We ran transition-state theory on rev-vdW-DF2//r²SCAN+rVV10 on the reaction HfCl4 → HfCl3* + Cl* (dissociative adsorption) on adsorbate-free amorphous Al2O3 (1.11 nm² cell) (remark: r2SCAN+rVV10 missed its lab check on barriers; one patch of a glass that a learned potential made) and found that its log10(k/s⁻¹) from the adsorbed state at 100 °C is 10.4, its log10(k/s⁻¹) from the adsorbed state at 200 °C is 10.8, its log10(k/s⁻¹) from the adsorbed state at 300 °C is 11.0 and its log10(k/s⁻¹) from the adsorbed state at 400 °C is 11.2.
We ran transition-state theory on r²SCAN+rVV10 on the reaction O-Si(nPr)Cl2* + H2O → O-Si(nPr)Cl(OH)* + HCl (co-reactant's ligand exchange; following O-H* + Si(nPr)Cl3 → O-Si(nPr)Cl2* + HCl; the grafted Si is bonded to one O of the surface) on hydroxylated (101) surface of α-cristobalite SiO2, 4.9 OH nm⁻², all single silanols (1.63 nm² cell) (remark: this method missed its lab check on barriers) and found that its log10(k/s⁻¹) from the adsorbed state at 300 °C is 6.1 and its log10(k/s⁻¹) from the adsorbed state at 400 °C is 7.0.
We ran transition-state theory on HSE06-D3(BJ)//r²SCAN+rVV10 on the reaction Ge2H6(g) → GeH3* + GeH3* (dissociative adsorption; GeH3 goes to the Ge atom and GeH3 to the Si atom) at the two atoms of one dimer (bare Si and bare Ge) on pseudomorphic Si0.75Ge0.25(001)-2×1 on the Si lattice (−1.0% strain), with co-adsorbed H on sites surrounding the reaction site (2.36 nm² cell) (remark: r2SCAN+rVV10 missed its lab check on barriers; one random arrangement of the alloy) and found that its log10(k/s⁻¹) from the adsorbed state at 800 °C is 8.8 and its log10(k/s⁻¹) from the adsorbed state at 1000 °C is 9.4.
When the reaction SiH2Cl* → SiH2* + Cl* (decomposition of an adsorbed fragment; the group's Cl moves to a surface Ge atom that is three or more bonds from its site, and its Si atom bonds to a surface Ge atom that is two bonds from its site) at the two atoms of one dimer (Ge-SiH2Cl and Ge-Cl) on otherwise clean Si(001)-2×1, with its top layer of Ge (2.36 nm² cell) is calculated with transition-state theory on RPBE//r²SCAN+rVV10 (remark: r2SCAN+rVV10 missed its lab check on barriers; a state with two lone dangling bonds may have a lower, spin-polarized form), the log10 k (k in s⁻¹) at 400 °C is 4.0, the log10 k (k in s⁻¹) at 600 °C is 5.8, the log10 k (k in s⁻¹) at 800 °C is 6.9 and the log10 k (k in s⁻¹) at 1000 °C is 7.7.
When the etch step *Re + *Br → ReBr(g) (the Re is an adatom, and takes Br from the terrace) on Re(0001) at a terrace loading of 1.0 Br/nm² (1.05 nm² cell) is calculated with transition-state theory on RPBE//r²SCAN+rVV10 (remark: not checked against measurements; the products lie above the transition state), the log10 k for crossing the barrier at 25 °C (k in s⁻¹) is 5.3, the log10 k for crossing the barrier at 250 °C (k in s⁻¹) is 8.5 and the log10 k for crossing the barrier at 600 °C (k in s⁻¹) is 10.2.
We ran transition-state theory on RPBE//r²SCAN+rVV10 on the reaction N-H* + AlMe2(OiPr) → N-AlMe(OiPr)* + CH4 (first ligand exchange) on β-Si3N4(0001), surface coverage 6.0 NH2 nm⁻² and 6.0 NH nm⁻² (1.50 nm² cell) (remark: r2SCAN+rVV10 missed its lab check on barriers) and found that its log10(k/s⁻¹) from the adsorbed state at 100 °C is -1.4, its log10(k/s⁻¹) from the adsorbed state at 200 °C is 1.6, its log10(k/s⁻¹) from the adsorbed state at 300 °C is 3.6 and its log10(k/s⁻¹) from the adsorbed state at 400 °C is 5.0.
We ran transition-state theory on rev-vdW-DF2//r²SCAN+rVV10 on the etch step (*Si)GeH(OH)2 → *Si(OH) + GeH(OH)(g) (GeH(OH) leaving) on H/Si(111) at a coverage of one H on every top-layer Si atom (1.15 nm² cell) (remark: r2SCAN+rVV10 missed its lab check on barriers) and found that its log₁₀ k at 25 °C (barrier crossing, k in s⁻¹) is -4.2, its log₁₀ k at 250 °C (barrier crossing, k in s⁻¹) is 3.0 and its log₁₀ k at 600 °C (barrier crossing, k in s⁻¹) is 6.8.
When the reaction GeH4(g) → GeH3* + H* (dissociative adsorption; GeH3 goes to the C atom and H to the Si atom) at the two atoms of one dimer (bare Si and bare C) on bare Si(001)-2×1 surface (2.36 nm² cell) is calculated with transition-state theory on rev-vdW-DF2//r²SCAN+rVV10 (remark: r2SCAN+rVV10 missed its lab check on barriers), the log10(k/s⁻¹) from the adsorbed state at 800 °C is 9.6 and the log10(k/s⁻¹) from the adsorbed state at 1000 °C is 9.9.